DFT results

Within r2SCAN+rVV10, ScMnAsO (P4/nmm) (+1% biaxial strain in the (001) plane) is found to have a magnetic moment per atom of 0.87 μB/atom. Within HSE12, InRh2Mg (Fm-3m, cubic) is found to have a theoretical bandgap of 0.00 eV.